First-principles data

Q: What does HSE06 give for Ti on Hf's site next to a vacancy of O in monoclinic HfO2 (space group P21/c) (in its lowest form at each charge) (remark: not checked against measurements)?
A: The ΔEf (q = +2, EF = E_VBM) at a hydrostatic volume change ΔV/V0 = -1.5% is -104 meV, the ΔEf (q = +2, EF = E_VBM) at a hydrostatic volume change ΔV/V0 = +1.5% is 69 meV, the ΔE_form (-2% biaxial strain, (001) plane, q = +2, EF at VBM) is -362 meV, the ΔE_form (+2% biaxial strain, (001) plane, q = +2, EF at VBM) is 129 meV, the change in defect formation energy at -1% strain under uniaxial stress along [100], charge state +2, Fermi level at the VBM is -67 meV and the change in defect formation energy at +1% strain under uniaxial stress along [100], charge state +2, Fermi level at the VBM is 60 meV.